DFT (PBEsol) gives yttrium replacing tungsten at the pure edge (1/2)⟨111⟩ dislocation in W (tungsten) (space group Im-3m, #229) (b = 1/2⟨111⟩, line direction ⟨112⟩, slip plane (110), defect spacing of 7.7 Å along the line) (remark: the same calculation in r2SCAN missed its lab check) a binding energy to the dislocation (positive if they attract) of 2.13 eV.
r2SCAN on PBEsol geometries gives hafnium replacing aluminum at the pure edge (1/2)⟨110⟩ dislocation in Al (aluminum) (space group Fm-3m, #225) (b = 1/2⟨110⟩, line direction ⟨112⟩, slip plane (111), defect spacing of 9.8 Å along the line) (remark: this method missed its lab check) a binding energy to the dislocation (positive if they attract) of 0.30 eV.
DFT (r2SCAN) predicts that oxygen on the carbon sublattice at the C core of a basal 90° Shockley partial in SiC (silicon carbide) (space group P6_3mc, #186) (4H polytype, Burgers vector 1/3⟨1-100⟩, line along ⟨11-20⟩, glide plane (0001), core structure: glide set, with the double-period reconstruction, one defect per 12.3 Å of line) (remark: this method missed its lab check in Si) has a binding energy to the dislocation (positive if they attract, Fermi level 0.48 eV above the valence band) of 1.54 eV and a binding energy to the dislocation (positive if they attract, Fermi level 2.4 eV above the valence band) of 4.42 eV.
r2SCAN on RPBE geometries gives zinc on the cobalt site at the prism-plane a-type edge dislocation in Co (cobalt) (space group P6_3/mmc, #194) (Burgers vector b = 1/3⟨11-20⟩, dislocation line ∥ [0001], glide plane (1-100), defect spacing along the line 8.2 Å) (remark: this method missed its lab check in other metals; this method wrongly puts fcc cobalt below hcp) a binding energy to the dislocation (positive if they attract) of 0.65 eV.
DFT (r2SCAN) gives Al vacancy at the a-type threading edge dislocation in AlN (aluminum nitride) (space group P6_3mc, #186) (Burgers vector 1/3⟨11-20⟩, line along [0001], glide plane (1-100), core structure: 4 ring, one defect per 10.0 Å of line) (remark: this method missed its lab check in Si; may include the metastable core's own relaxation) a binding energy to the dislocation (positive if they attract, Fermi level 0.56 eV above the valence band) of 6.29 eV and a binding energy to the dislocation (positive if they attract, Fermi level 3.09 eV above the valence band) of 4.07 eV.
HSE06 on r2SCAN geometries predicts that Be on Ga's site at the As core of the 90° Shockley partial in GaAs (space group F-43m) (Burgers vector 1/6⟨112⟩, line along ⟨110⟩, glide plane (111), core structure: glide set, with the double-period reconstruction, one defect per 16.0 Å of line) (remark: the same calculation in r2SCAN missed its lab check in Si; includes the potential of a charged line, which depends on the cell) has a binding energy to the dislocation (positive if they attract, charge -1) of 0.41 eV.
RPBE on PBEsol geometries gives chromium replacing iridium at the pure edge (1/2)⟨110⟩ dislocation in Ir (iridium) (space group Fm-3m, #225) (b = 1/2⟨110⟩, line direction ⟨112⟩, slip plane (111), defect spacing of 9.4 Å along the line) (remark: the same calculation in r2SCAN missed its lab check in other metals) a binding energy to the dislocation (positive if they attract) of 0.24 eV.
RPBE on PBEsol geometries predicts that Cr on Ti's site at the prismatic ⟨a⟩ edge dislocation in Ti (space group P63/mmc) (Burgers vector 1/3⟨11-20⟩, line along [0001], glide plane (1-100), one defect per 9.2 Å of line) (remark: the same calculation in r2SCAN missed its lab check in other metals) has a binding energy to the dislocation (positive if they attract) of 0.56 eV.
DFT (PBEsol) predicts that molybdenum replacing copper at the pure edge (1/2)⟨110⟩ dislocation in Cu (copper) (space group Fm-3m, #225) (b = 1/2⟨110⟩, line direction ⟨112⟩, slip plane (111), defect spacing of 8.7 Å along the line) (remark: the same calculation in r2SCAN missed its lab check) has a binding energy to the dislocation (positive if they attract) of 0.18 eV.
dielectric-dependent r2SCAN hybrid on r2SCAN geometries predicts that substitutional Ni on the Si site at the interstitial-type Frank partial dislocation in Si (silicon) (space group Fd-3m, #227) (Burgers vector 1/3⟨111⟩, line along ⟨110⟩, fault plane (111), core structure: 5/7 ring, with every atom fourfold, one defect per 15.4 Å of line) (remark: the same calculation in r2SCAN missed its lab check) has a binding energy to the dislocation (positive if they attract, Fermi level at mid-gap, charge 0 at the core and -1 in the bulk) of 1.75 eV.
HSE06 on r2SCAN geometries gives As on Ge's site at the 90° Shockley partial in Ge (space group Fd-3m) (Burgers vector 1/6⟨112⟩, line along ⟨110⟩, glide plane (111), core structure: glide set, with the double-period reconstruction, one defect per 16.1 Å of line) (remark: the same calculation in r2SCAN missed its lab check in Si; an electronic state is unsure) a binding energy to the dislocation (positive if they attract, charge +1) of 0.23 eV.
DFT (r2SCAN) predicts that N dopant on the C lattice site at the Shockley partial with 30° between its line and Burgers vector in C (carbon) (space group Fd-3m, #227) (Burgers vector 1/6⟨112⟩, line along ⟨110⟩, glide plane (111), core structure: glide set, with its core atoms paired along the line, one defect per 10.1 Å of line) (remark: this method missed its lab check in Si) has a binding energy to the dislocation (positive if they attract, Fermi level at mid-gap, charge 0 at the core and +1 in the bulk) of 2.33 eV, a binding energy to the dislocation (positive if they attract, charge +1) of 0.75 eV, a binding energy to the dislocation (positive if they attract, charge 0) of 2.94 eV and a binding energy to the dislocation (positive if they attract, charge -1) of 4.07 eV.